Simulation summary

Calculations on the reaction AsH2C(CH3)3(g) → AsHC(CH3)3* + H* (dissociative adsorption) at neighbouring atoms of two dimers in one row (bare Si and bare Si) on H/Si(001)-(2×1), H-covered everywhere but the reaction site (slab model with a 2.36 nm² lateral cell) with r²SCAN+rVV10 (remark: this method missed its lab check on barriers; no saddle was found; the barrier from the intact adsorbed state is unknown) yield a reaction barrier referenced to the starting point of the path of 0.00 eV. Calculations on the reaction O-SiCl3* + H2O → O-SiCl2(OH)* + HCl (co-reactant's ligand exchange; following O-H* + SiCl4 → O-SiCl3* + HCl; the grafted Si is bonded to one O of the surface) on silanol-terminated SiO2(101) in the α-cristobalite structure, αOH = 4.9 OH/nm² (single silanols only) (slab model with a 1.63 nm² lateral cell) with ωB97M-V//r²SCAN+rVV10 (remark: r2SCAN+rVV10 missed its lab check on barriers; a higher saddle may lie on the way) yield a barrier height referenced to the adsorbed state of 0.81 eV, an apparent barrier referenced to separated reactants of 0.14 eV and an Ea,rev (from adsorbed products) of 0.92 eV. Calculations on the etch step (*N)2(*NH)Si(NH2) + HF(g) + NH3(g) → (*N)2SiF(NH2)···*NH2 + NH3(g) (HF adding across the Si-N back bond (to *NH), with NH3 as the proton's relay) on (0001) surface of β-Si3N4 with 6.0 NH2 nm⁻² and 6.0 NH nm⁻² (periodic surface cell, 1.50 nm² in area) with ωB97M-V//r²SCAN+rVV10 with a CCSD(T) cluster correction (remark: r2SCAN+rVV10 missed its lab check on barriers; a lower path may exist) yield an E(TS) − E(adsorbed state) of 1.68 eV, an energy of the TS referenced to the separated reactants of 0.62 eV, a reverse barrier from an intermediate of 0.88 eV and a largest cumulative energy rise from any state to a later one on the reaction and desorption pathway of 1.68 eV. With r²SCAN+rVV10, we obtain for the reaction CH3* + H* → CH4(g) (recombinative desorption) at an atom of a step's edge and a top atom bonded to it (Si-CH3 and C-H) on 4H-SiC(000-1) with bilayer-height steps and H termination away from the reaction site (slab model with a 2.62 nm² lateral cell) (remark: this method missed its lab check on barriers) an activation energy Ea of 3.38 eV and an Ea,rev (from adsorbed products) of 0.99 eV.